With r2SCAN+rVV10, we obtain for the etch step (*O)SiF3 + HCOOH(g) → *OH + SiF3(OCHO)(g) (HCOOH breaking the last Si-O back bond; once the site has reacted with 2 HF) on hydroxylated (101) face of α-cristobalite (SiO₂) bearing 4.9 Q³ silanols per nm² (1.63 nm² surface cell) (remark: the saddle covers only a later part of the step; the saddle may be that of another motion) a Si-O distance at the transition state (a bond that the reaction forms) of 1.66 Å, a O-H distance at the transition state (a bond that the reaction forms) of 0.98 Å, a scissile O–H bond length in the transition structure of 1.74 angstrom and a scissile Si–O bond length in the transition structure of 2.86 angstrom.